First-principles data

At the MACE-MPA-0 (machine-learned potential) level, the magnesium cadmium mercury telluride Mg2Cd2HgTe5 (Imm2) shows a formation energy of -0.6 eV/atom. According to r²SCAN+D3(BJ)-ATM, the thallium gallium chloride TlGaCl6 (R-3) (remark: doubtful: it includes the strain energy of another functional's geometry) has a formation energy of -1.1 eV/atom.